| Compound | Case | Theory | Mean distance from Al to 4 O neighbours (for the defect's Al) [Å] |
|---|---|---|---|
| ZnO | pair made of Zn-site Al and Zn-site Cu, charge +1, Cs symmetry | PBEsol at r2SCAN's lattice | 1.800 |